Simulation summary

crystal, space group, theory, B_0 [GPa]
S2 Si1, "P3221, trigonal", PET-OMAD-S (machine-learned potential), 35